Computed values

compound & symmetry & system & functional & remark & A$_{iso}$(⁶⁹Ga) [MHz] & b(⁶⁹Ga) (axial hf term, A∥ = a + 2b) [MHz] \\
\hline
wurtzite GaN & P63mc & O on N's site next to a vacancy of Ga, charge -1, spin 1/2, about C1 symmetry, nucleus: Ga with 4 N at 1.92 to 1.96 Å, 1.92 Å from the atom with the most spin & HSE06 & the isotropic part lacks core polarization & -101 & 0.94 \\